Relaxed structures from a DFT study of Sn on Ga's site at the As core of the 90° Shockley partial in GaAs (F-43m)

They can include metastable forms and reference structures, such as a clean host or a free molecule. Learned potentials proposed many of the starting structures, and made any amorphous part.

The defect in the dipole's cell (As288Ga287Sn, charge -1), relaxed in r2SCAN:
576
Lattice="19.6274 -19.6999 0.0151 21.968 19.6999 -0.0305 0 0 16.0337" pbc="T T T"
As 20.43 -16.831 0.032
Ga 22.719 -16.004 0.025
As 15.674 -13.538 0.03
As 22.617 -13.548 0.015
Ga 17.994 -12.716 0.026
As 10.978 -10.252 0.029
As 17.963 -10.254 0.016
Ga 13.311 -9.417 0.008
Ga 20.283 -9.438 0.01
As 20.315 -6.979 0.005
Ga 29.455 -6.259 -0.001
Ga 8.595 -6.116 0.025
Ga 15.699 -6.139 0.004
As 8.505 -3.66 0.026
As 36.183 -3.748 0.007
Ga 3.815 -2.87 0.024
Ga 18.186 -2.867 -0.003
As 18.53 -0.423 -0.005
As 38.139 -0.434 0.034
Ga 35.782 0.343 0.01
Ga 1.135 0.412 0.032
As 35.432 2.817 0.025
As 21.141 2.872 -0.012
Ga 37.739 3.699 0.016
Ga 16.642 3.755 -0.005
As 30.601 6.097 0.023
As 16.71 6.19 -0.002
As 23.582 6.159 -0.009
Ga 19.001 6.999 -0.009
Ga 25.914 6.97 -0.004
Ga 32.937 6.957 0.011
As 19.018 9.447 -0.003
As 25.947 9.432 -0.002
Ga 14.423 10.215 0.012
Ga 21.318 10.263 -0.01
Ga 28.273 10.257 0.012
As 14.388 12.651 0.046
As 21.28 12.715 -0.011
As 28.247 12.722 0.001
Ga 16.66 13.507 -0.006
Ga 23.583 13.539 -0.008
As 23.479 15.993 -0.012
Ga 18.816 16.81 0.002
Ga 31.735 -3.066 0.112
As 3.47 -0.419 0.088
Ga 7.915 0.395 0.064
Ga 30.591 3.606 0.061
Ga 13.887 0.621 0.27
As 32.121 -0.713 0.408
Ga 11.646 0.611 1.307
As 34.355 -0.493 1.814
Ga 12.176 -6.05 1.95
As 12.239 -3.568 1.857
As 28.716 -0.487 1.937
Ga 24.323 0.42 1.92
As 10.972 2.932 1.898
Ga 8.702 7.006 1.944
As 16.974 -16.83 2.043
Ga 19.279 -15.995 2.038
As 19.168 -13.539 2.026
As 26.045 -13.512 1.991
Ga 14.469 -12.746 2.034
Ga 21.472 -12.722 2.018
As 14.464 -10.262 2.021
As 21.432 -10.266 2.011
As 28.301 -10.265 1.982
Ga 30.611 -9.51 1.992
Ga 9.815 -9.389 2.036
Ga 16.798 -9.432 2.022
Ga 23.733 -9.441 2.006
As 30.594 -7.088 1.989
As 16.835 -6.964 2.023
As 23.754 -6.989 2.001
As 9.826 -6.897 2.024
Ga 19.172 -6.152 2.011
Ga 26.057 -6.185 1.991
As 5.027 -3.672 2.038
As 19.299 -3.692 2.013
As 26.14 -3.731 1.987
Ga 21.636 -2.859 1.993
Ga 28.442 -2.945 1.983
Ga 35.031 -2.861 1.98
Ga 14.681 -2.808 1.98
As 21.965 -0.411 1.977
Ga 17.497 0.413 2.025
Ga 39.328 0.415 1.998
As 4.239 2.867 2.013
As 17.716 2.871 1.998
As 24.637 2.868 1.977
Ga 34.159 3.568 2.025
Ga 6.493 3.748 1.968
Ga 20.019 3.702 1.995
Ga 27.013 3.658 1.982
Ga 13.213 3.822 1.967
As 27.09 6.131 1.993
As 34.098 6.075 2.01
As 13.27 6.241 1.996
As 20.126 6.158 1.995
Ga 29.439 6.936 2.033
Ga 15.573 6.992 2.002
Ga 22.436 6.986 1.995
As 15.577 9.428 2.012
As 22.471 9.444 1.997
As 29.462 9.427 2.015
Ga 17.863 10.258 2
Ga 24.786 10.269 2
As 17.822 12.707 1.996
As 24.76 12.73 2.001
Ga 20.115 13.52 1.993
Ga 27.079 13.567 2.008
As 20.012 15.967 1.982
Ga 22.29 16.81 1.989
As 22.007 19.269 1.991
Ga 32.87 -6.268 2.083
As 32.818 -3.844 2.146
Ga 7.347 -2.793 2.073
As 15.209 -0.399 2.058
Ga 4.661 0.42 2.08
As 31.715 2.732 2.096
As 7.042 -0.339 2.211
Ga 31.005 0.339 2.284
As 11.756 -0.361 3.635
Sn 35.963 0.364 3.747
Ga 11.19 -2.749 3.917
Ga 27.622 0.393 3.901
Ga 9.86 3.801 3.928
As 9.849 6.233 3.94
As 20.439 -16.828 4.042
Ga 22.731 -16 4.036
As 15.696 -13.519 4.036
As 22.619 -13.548 4.023
Ga 18.013 -12.704 4.03
Ga 24.909 -12.726 4.01
As 10.978 -10.259 4.035
As 24.862 -10.279 4.007
As 17.975 -10.249 4.022
Ga 27.157 -9.481 3.991
Ga 13.301 -9.387 4.015
Ga 20.292 -9.436 4.016
As 20.322 -6.981 4.011
As 27.152 -7.048 3.994
As 13.32 -6.897 3.99
Ga 29.46 -6.331 3.991
Ga 22.633 -6.154 4.004
Ga 15.676 -6.108 4.024
Ga 8.671 -6.001 4.034
As 29.455 -3.918 3.971
As 22.747 -3.7 3.997
As 36.227 -3.696 3.975
As 15.773 -3.641 4.031
As 8.7 -3.494 4.04
Ga 3.787 -2.88 4.032
Ga 25.06 -2.881 3.988
Ga 18.154 -2.847 4.014
As 3.461 -0.424 4.034
As 25.324 -0.428 3.97
Ga 1.145 0.417 4.023
Ga 14.054 0.397 4.046
Ga 20.862 0.422 4.012
As 28.148 2.817 4.009
As 14.286 2.871 3.954
As 21.152 2.874 3.995
As 7.576 2.996 3.997
Ga 16.58 3.687 3.996
Ga 23.486 3.701 3.985
Ga 37.782 3.729 4.017
As 16.68 6.143 4.002
As 23.595 6.163 3.993
Ga 32.937 6.946 4.016
Ga 12.139 7.022 3.998
Ga 18.978 6.97 3.998
Ga 25.927 6.985 3.993
As 12.132 9.449 3.999
As 19.006 9.423 3.998
As 25.969 9.455 3.999
Ga 14.438 10.219 4.02
Ga 21.307 10.251 4.002
Ga 28.301 10.298 4.01
As 14.419 12.652 4.044
As 21.27 12.705 4.002
As 28.306 12.783 4.005
Ga 16.68 13.543 3.994
Ga 23.571 13.531 4.003
As 23.458 15.985 4.002
Ga 18.901 16.777 4.009
As 38.455 -0.469 4.09
As 18.515 -0.405 4.07
As 35.435 2.962 4.057
Ga 30.581 3.582 4.091
As 30.599 6.08 4.06
Ga 31.674 -3.041 4.168
Ga 8.077 0.608 4.297
As 31.189 -0.632 4.655
Ga 10.314 0.6 5.333
As 28.885 -0.618 5.727
As 10.944 2.924 5.909
As 19.172 -13.533 6.039
As 26.046 -13.506 6.029
Ga 14.51 -12.696 6.038
Ga 21.477 -12.719 6.031
As 21.433 -10.264 6.022
As 28.309 -10.26 5.995
As 14.483 -10.228 6.018
Ga 30.611 -9.477 6.017
Ga 9.814 -9.39 6.037
Ga 16.814 -9.42 6.024
Ga 23.734 -9.441 6.009
As 16.849 -6.961 6.014
As 23.753 -6.991 6.008
As 30.605 -7.049 6.017
As 9.825 -6.9 6.036
Ga 19.181 -6.151 6.014
Ga 26.059 -6.199 5.999
Ga 12.171 -6.051 6.014
As 26.13 -3.753 5.995
As 5.001 -3.702 6.028
As 19.306 -3.696 6.006
As 12.226 -3.564 6.01
Ga 28.432 -3.015 5.954
Ga 21.64 -2.864 6.002
Ga 35.098 -2.934 6
Ga 7.307 -2.813 6.024
As 34.841 -0.467 5.963
As 21.966 -0.416 6.01
Ga 24.279 0.438 5.985
As 4.235 2.875 6.03
As 17.694 2.867 6.005
As 24.617 2.881 5.997
Ga 13.234 3.715 5.968
Ga 20.011 3.691 5.996
Ga 26.978 3.697 5.983
Ga 6.5 3.753 6.027
As 13.259 6.164 5.984
As 20.121 6.152 6.001
As 27.076 6.158 6.005
As 34.148 6.18 6.034
Ga 8.71 7.002 5.961
Ga 15.554 6.968 6.006
Ga 22.434 6.976 5.997
Ga 29.424 6.964 6.035
As 15.572 9.411 6.02
As 22.467 9.433 6.004
As 29.456 9.444 6.02
Ga 17.862 10.243 5.998
Ga 24.783 10.254 6.004
As 17.83 12.692 5.99
As 24.751 12.713 6.006
Ga 20.124 13.513 6.017
Ga 27.066 13.545 6.004
As 20.028 15.962 6.025
Ga 22.307 16.817 6.021
As 16.984 -16.817 6.063
Ga 19.29 -15.988 6.053
Ga 32.9 -6.273 6.063
As 32.874 -3.84 6.115
Ga 14.636 -2.779 6.057
As 6.76 -0.403 6.104
Ga 4.481 0.412 6.076
Ga 17.32 0.422 6.067
Ga 39.43 0.45 6.092
As 31.914 2.82 6.122
Ga 34.23 3.724 6.081
As 22.104 19.286 6.057
As 14.928 -0.329 6.197
Ga 32.582 0.434 6.365
As 10.203 -0.388 7.641
Ga 27.879 0.413 7.845
Ga 10.813 -2.774 7.919
As 25.485 -0.421 7.915
Ga 35.946 0.394 7.931
Ga 9.874 3.77 7.928
Ga 22.733 -15.994 8.049
As 15.682 -13.526 8.047
As 22.63 -13.537 8.035
Ga 18.003 -12.708 8.043
Ga 24.91 -12.678 8.021
As 17.968 -10.247 8.033
As 24.879 -10.235 8.015
Ga 13.311 -9.412 8.025
Ga 20.287 -9.433 8.026
Ga 27.183 -9.436 7.999
As 20.319 -6.974 8.022
As 27.2 -6.99 8.004
As 13.35 -6.939 7.998
Ga 22.636 -6.152 8.013
Ga 29.506 -6.2 8.015
Ga 8.593 -6.115 8.042
Ga 15.698 -6.137 8.021
As 36.229 -3.787 7.999
As 8.503 -3.659 8.044
As 15.824 -3.681 8.013
As 22.755 -3.692 8.007
As 29.562 -3.744 7.997
Ga 18.182 -2.866 8.014
Ga 25.075 -2.863 7.989
As 18.526 -0.421 8.014
As 38.249 -0.435 8.026
Ga 20.843 0.426 7.995
As 35.453 2.833 8.045
As 7.631 2.877 8.008
As 21.138 2.875 8.005
As 28.183 2.853 7.962
As 14.361 3.001 8.005
Ga 23.471 3.708 7.999
Ga 37.765 3.716 8.039
Ga 16.642 3.755 8.009
As 30.6 6.104 8.037
As 9.842 6.204 7.96
As 16.71 6.19 8.011
As 23.58 6.163 8.008
Ga 12.139 6.981 7.986
Ga 19.001 7.001 8.005
Ga 25.912 6.973 8.012
Ga 32.932 6.974 8.033
As 12.133 9.411 7.991
As 19.017 9.449 8.008
As 25.946 9.435 8.015
Ga 14.428 10.211 8.025
Ga 21.321 10.259 8.013
Ga 28.272 10.258 8.026
As 21.285 12.71 8.021
As 28.246 12.723 8.017
Ga 16.687 13.473 8
Ga 23.587 13.537 8.017
As 23.485 15.99 8.023
Ga 18.855 16.796 8.015
As 20.447 -16.825 8.063
As 10.975 -10.24 8.05
Ga 3.821 -2.873 8.055
As 3.506 -0.418 8.14
Ga 1.188 0.422 8.117
Ga 7.914 0.396 8.085
Ga 30.591 3.614 8.074
As 14.403 12.648 8.057
Ga 31.877 -3.014 8.177
Ga 13.887 0.62 8.286
As 32.436 -0.623 8.665
Ga 11.646 0.61 9.323
As 34.701 -0.606 9.784
As 12.239 -3.566 9.874
As 28.756 -0.473 9.909
Ga 24.32 0.424 9.934
As 10.972 2.93 9.914
As 19.17 -13.534 10.045
As 26.047 -13.508 10.01
Ga 21.475 -12.716 10.036
As 14.462 -10.261 10.037
As 21.437 -10.261 10.027
As 28.304 -10.261 9.999
Ga 30.614 -9.511 10.006
Ga 16.797 -9.433 10.039
Ga 23.738 -9.434 10.022
As 30.602 -7.086 10.005
As 16.834 -6.964 10.039
As 23.763 -6.983 10.015
As 9.826 -6.893 10.042
Ga 19.17 -6.152 10.027
Ga 26.068 -6.175 10.004
Ga 12.175 -6.048 9.968
As 19.296 -3.691 10.028
As 26.157 -3.719 9.993
Ga 35.1 -3.025 10.016
Ga 21.632 -2.857 10.006
Ga 28.463 -2.933 9.994
Ga 14.681 -2.807 9.998
As 21.963 -0.409 9.992
Ga 17.496 0.415 10.044
As 4.246 2.869 10.038
As 17.715 2.873 10.015
As 24.634 2.871 9.991
Ga 34.15 3.572 10.038
Ga 20.017 3.705 10.013
Ga 27.01 3.661 9.999
Ga 6.497 3.752 9.988
Ga 13.214 3.82 9.983
As 27.087 6.134 10.009
As 34.097 6.076 10.022
As 13.271 6.238 10.011
As 20.124 6.162 10.012
Ga 29.435 6.944 10.047
Ga 8.705 7.008 9.961
Ga 15.575 6.987 10.017
Ga 22.435 6.985 10.015
As 15.579 9.421 10.026
As 22.471 9.442 10.02
As 29.461 9.432 10.03
Ga 17.867 10.249 10.018
Ga 24.786 10.267 10.021
As 17.825 12.695 10.021
As 24.762 12.727 10.025
Ga 20.113 13.524 10.021
Ga 27.081 13.564 10.029
As 20.002 15.977 10.024
Ga 22.284 16.814 10.021
As 21.97 19.272 10.038
As 16.986 -16.819 10.063
Ga 19.29 -15.987 10.06
Ga 14.467 -12.744 10.05
Ga 9.813 -9.383 10.057
Ga 32.888 -6.307 10.103
As 5.031 -3.676 10.065
Ga 7.35 -2.794 10.095
As 15.209 -0.398 10.076
Ga 4.68 0.423 10.123
Ga 39.278 0.425 10.05
As 31.7 2.767 10.124
As 32.851 -3.88 10.202
As 7.055 -0.34 10.24
Ga 31.012 0.382 10.366
As 11.758 -0.361 11.653
Ga 11.192 -2.749 11.936
Ga 27.646 0.388 11.898
Ga 9.862 3.798 11.945
As 15.672 -13.545 12.05
As 22.616 -13.549 12.041
Ga 17.994 -12.721 12.046
Ga 24.907 -12.727 12.028
As 17.966 -10.261 12.038
As 24.859 -10.281 12.023
Ga 27.155 -9.484 12.008
Ga 13.301 -9.387 12.033
Ga 20.284 -9.444 12.031
As 27.148 -7.052 12.008
As 20.319 -6.986 12.025
As 13.32 -6.898 12.007
Ga 29.457 -6.341 12.007
Ga 22.631 -6.157 12.016
Ga 15.676 -6.108 12.042
As 29.446 -3.929 11.981
As 22.745 -3.701 12.006
As 15.773 -3.641 12.048
Ga 25.058 -2.879 11.992
Ga 18.155 -2.847 12.031
As 25.338 -0.426 11.972
As 38.07 -0.43 11.986
Ga 20.865 0.422 12.03
Ga 35.68 0.41 11.953
As 28.147 2.818 12.024
As 14.286 2.871 11.971
As 21.152 2.874 12.012
As 35.409 2.857 12.031
As 7.579 2.994 12.016
Ga 16.58 3.687 12.013
Ga 23.487 3.699 12.003
Ga 37.747 3.694 12.023
As 16.68 6.143 12.021
As 9.847 6.228 11.956
As 23.596 6.16 12.011
Ga 32.937 6.944 12.034
Ga 12.137 7.014 12.013
Ga 18.978 6.97 12.018
Ga 25.928 6.981 12.013
As 12.127 9.439 12.014
As 19.004 9.423 12.022
As 25.97 9.452 12.018
Ga 14.436 10.192 12.038
Ga 21.304 10.253 12.023
Ga 28.301 10.296 12.029
As 21.265 12.708 12.027
As 28.309 12.78 12.024
Ga 16.675 13.496 12.031
Ga 23.568 13.531 12.024
As 23.453 15.985 12.026
Ga 18.833 16.816 12.019
As 20.439 -16.829 12.063
Ga 22.731 -16 12.056
As 10.978 -10.261 12.051
Ga 8.673 -6.002 12.054
As 36.211 -3.755 12.054
As 8.704 -3.496 12.059
Ga 3.783 -2.879 12.054
As 3.442 -0.425 12.059
As 18.517 -0.404 12.087
Ga 1.115 0.413 12.057
Ga 14.055 0.397 12.063
Ga 30.566 3.614 12.12
As 30.592 6.1 12.076
As 14.415 12.616 12.07
Ga 31.662 -3.057 12.195
Ga 8.088 0.608 12.32
As 31.131 -0.651 12.631
Ga 10.321 0.602 13.354
As 28.857 -0.644 13.746
As 10.947 2.925 13.927
As 26.042 -13.51 14.045
Ga 21.462 -12.73 14.046
As 21.422 -10.274 14.038
As 28.301 -10.27 14.011
As 14.48 -10.237 14.033
Ga 23.723 -9.451 14.024
Ga 30.603 -9.492 14.032
Ga 16.811 -9.426 14.04
As 30.588 -7.068 14.035
As 16.848 -6.966 14.03
As 23.74 -7.001 14.022
Ga 19.181 -6.154 14.029
Ga 26.045 -6.212 14.013
Ga 12.173 -6.052 14.031
As 26.101 -3.765 14.002
As 5.005 -3.705 14.043
As 19.309 -3.698 14.021
As 12.228 -3.564 14.028
Ga 28.401 -3.045 13.965
Ga 21.644 -2.866 14.016
Ga 35.037 -2.916 14.041
Ga 7.309 -2.814 14.04
As 34.724 -0.46 13.981
As 21.977 -0.418 14.023
Ga 24.296 0.431 13.998
Ga 39.203 0.408 14.032
As 4.236 2.872 14.046
As 17.695 2.868 14.023
As 24.619 2.877 14.014
Ga 13.236 3.717 13.986
Ga 20.012 3.69 14.014
Ga 26.98 3.688 14.005
Ga 6.5 3.751 14.043
As 34.149 6.15 14.039
As 13.258 6.164 14.002
As 20.121 6.15 14.02
As 27.078 6.152 14.023
Ga 8.707 6.994 13.977
Ga 15.554 6.965 14.027
Ga 22.434 6.973 14.015
As 15.57 9.405 14.044
As 22.468 9.431 14.021
As 29.456 9.445 14.04
Ga 17.859 10.24 14.026
Ga 24.784 10.252 14.022
As 17.82 12.689 14.033
As 24.752 12.711 14.022
Ga 20.103 13.536 14.027
Ga 27.067 13.542 14.021
As 19.99 15.993 14.03
Ga 22.276 16.825 14.028
As 21.95 19.283 14.026
As 16.95 -16.829 14.067
Ga 19.264 -16.005 14.061
As 19.154 -13.547 14.054
Ga 14.502 -12.707 14.054
Ga 9.816 -9.394 14.055
As 9.827 -6.903 14.054
Ga 32.884 -6.297 14.077
As 32.836 -3.876 14.136
Ga 14.638 -2.779 14.075
As 6.762 -0.404 14.117
Ga 4.484 0.41 14.085
Ga 17.322 0.422 14.085
As 31.891 2.832 14.123
Ga 34.225 3.683 14.072
Ga 29.422 6.966 14.06
As 14.929 -0.329 14.215
Ga 32.435 0.428 14.345
As 10.205 -0.388 15.659
Ga 10.815 -2.775 15.936
As 25.49 -0.429 15.937
Ga 27.888 0.399 15.882
Ga 9.874 3.77 15.946
Ga 24.898 -12.694 16.036
As 24.86 -10.255 16.032
Ga 27.161 -9.466 16.015
As 27.159 -7.03 16.021
As 13.352 -6.943 16.014
Ga 22.632 -6.156 16.03
As 29.462 -3.831 16.008
As 15.827 -3.683 16.03
As 22.752 -3.696 16.024
Ga 25.072 -2.87 16.01
Ga 20.85 0.422 16.009
As 28.185 2.843 15.983
As 7.632 2.876 16.023
As 14.362 3.002 16.023
Ga 23.474 3.703 16.017
As 9.841 6.203 15.977
Ga 12.138 6.981 16.003
As 12.129 9.41 16.01
